Computed values

GaBP$_2$ [P3m1] (+2% uniaxial strain along [1-100]) was studied in PET-OMAD-S (machine-learned potential), where its elastic strain energy equals 2.871 meV atom⁻¹ and its axial stress under uniaxial loading (tensile positive) equals 3.009 GPa.

Within DFT-r2SCAN, chalcopyrite CdGeP$_2$ (-1% uniaxial strain along [001]) is found to have an elastic strain energy of 0.412 meV atom⁻¹ and an axial stress under uniaxial loading (tensile positive) of -0.580 GPa.

ZrMoN [P4/nmm] (-1% uniaxial strain along [110]) was studied in PET-OMat-S (machine-learned potential), where its elastic strain energy equals 1.714 meV atom⁻¹ and its axial stress under uniaxial loading (tensile positive) equals -4.142 GPa.

Within rVV10, SiSSe [Ima2] (+2% biaxial strain in the (010) plane, other dimensions held) (remark: doubtful: it relaxed to a cell whose proportions differ from the given one's by over 8%) is found to have an elastic strain energy of 3.979 meV atom⁻¹ and a ⟨σ$_∥$⟩ (tension positive) of 1.169 GPa.

Within DFT-PBEsol, BaPbBO$_3$Br [P3] (-1.2% biaxial strain in the (0001) plane) is found to have an elastic strain energy of 1.652 meV atom⁻¹ and a ⟨σ$_∥$⟩ (tension positive) of -0.989 GPa.

L12 CoPt$_3$ (+2.4% shear strain between [110] and [001]) was studied in MEAM (force field), where its elastic strain energy equals 2.401 meV atom⁻¹ and its τ equals 2.236 GPa.

SnSiO$_4$ [Cmmm] (-4.5% biaxial strain in the (001) plane) was studied in DFT-r2SCAN, where its elastic strain energy equals 65.56 meV atom⁻¹ and its ⟨σ$_∥$⟩ (tension positive) equals -24.57 GPa.

ilmenite-type NaNbO3 [R-3] (-2% biaxial strain in the (0001) plane) was studied in SevenNet-l3i5 (machine-learned potential), where its elastic strain energy equals 8.628 meV atom⁻¹ and its ⟨σ$_∥$⟩ (tension positive) equals -5.184 GPa.

Within r2SCAN+D3(BJ), 2H-WSe$_2$ [P6$_3$/mmc] (-1% uniaxial strain along [11-20]) is found to have an elastic strain energy of 1.317 meV atom⁻¹ and an axial stress under uniaxial loading (tensile positive) of -2.021 GPa.

Within DFT-PBEsol, MgHgSe$_2$ [I-42d] (-1% uniaxial strain along [001]) is found to have an elastic strain energy of 0.204 meV atom⁻¹ and an axial stress under uniaxial loading (tensile positive) of -0.235 GPa.

Within DFT-r2SCAN, BaPb$_3$O$_4$ [I4mm] (+0.75% uniaxial strain along [100]) is found to have an elastic strain energy of 0.316 meV atom⁻¹ and an axial stress under uniaxial loading (tensile positive) of 0.639 GPa.

Bi$_2$O$_2$Se [I4/mmm] (+1.5% uniaxial strain along [001], other dimensions held) was studied in DFT-PBEsol, where its elastic strain energy equals 1.338 meV atom⁻¹ and its axial stress under uniaxial loading (tensile positive) equals 1.818 GPa.

Within PET-OMat-S (machine-learned potential), RbMgTlF4 [I4mm] (+1.2% biaxial strain in the (001) plane) is found to have an elastic strain energy of 1.201 meV atom⁻¹ and a ⟨σ$_∥$⟩ (tension positive) of 0.919 GPa.

Within MACE-MPA-0 (machine-learned potential), PdPtAgGa [I4/mmm] (-2% biaxial strain in the (001) plane) is found to have an elastic strain energy of 4.306 meV atom⁻¹ and a ⟨σ$_∥$⟩ (tension positive) of -2.328 GPa.

Within PET-OMAD-S (machine-learned potential), TaMo5 [Cmmm] (-1% biaxial strain in the (001) plane) is found to have an elastic strain energy of 3.418 meV atom⁻¹ and a ⟨σ$_∥$⟩ (tension positive) of -3.564 GPa.

MgHgTe$_2$ [P-4m2] (-1% biaxial strain in the (001) plane) was studied in PET-OMat-S+D3(BJ) (machine-learned potential), where its elastic strain energy equals 0.638 meV atom⁻¹ and its ⟨σ$_∥$⟩ (tension positive) equals -0.301 GPa.

Cd$_5$S$_4$Se [Cm] (+4.5% uniaxial strain along [010]) was studied in Stillinger-Weber (force field), where its elastic strain energy equals 14.87 meV atom⁻¹ and its axial stress under uniaxial loading (tensile positive) equals 4.096 GPa.

Within PET-OMat-S (machine-learned potential), ZrTiZn$_4$ [F-43m] (+1.5% biaxial strain in the (001) plane) is found to have an elastic strain energy of 4.185 meV atom⁻¹ and a ⟨σ$_∥$⟩ (tension positive) of 2.705 GPa.

Within MACE-MPA-0 (machine-learned potential), Al$_2$TaC$_3$ [P-3m1] (-2% biaxial strain in the (10-10) plane) is found to have an elastic strain energy of 10.34 meV atom⁻¹ and a ⟨σ$_∥$⟩ (tension positive) of -8.234 GPa.

Within r2SCAN+D3(BJ), LaCu$_2$BiO$_2$Se$_2$ [P4mm] (+0.5% biaxial strain in the (100) plane) is found to have an elastic strain energy of 0.420 meV atom⁻¹ and a ⟨σ$_∥$⟩ (tension positive) of 0.771 GPa.

Within PBEsol+D3(BJ), Cu$_2$HgSiSe$_4$ [I-42m] (-4.5% biaxial strain in the (001) plane, other dimensions held) is found to have an elastic strain energy of 51.48 meV atom⁻¹ and a ⟨σ$_∥$⟩ (tension positive) of -9.386 GPa.

Within DFT-r2SCAN, MgCdSSe [P3m1] (+2% biaxial strain in the (0001) plane) is found to have an elastic strain energy of 5.550 meV atom⁻¹ and a ⟨σ$_∥$⟩ (tension positive) of 1.689 GPa.

K$_2$AgSb [Cmcm] (-2.25% uniaxial strain along [100]) was studied in vdW-DF3-opt1, where its elastic strain energy equals 2.299 meV atom⁻¹ and its axial stress under uniaxial loading (tensile positive) equals -0.958 GPa.

AuPS$_2$ [Cm] (+1.6% uniaxial strain along [001]) was studied in rVV10, where its elastic strain energy equals 0.843 meV atom⁻¹ and its axial stress under uniaxial loading (tensile positive) equals 0.752 GPa.